When NiPt2Fe [#123] is calculated with TM, the atomic volume is 13 Å³ per atom. When CdMgSe2 [#115] is calculated with BLYP, the atomic volume is 30 Å³ per atom.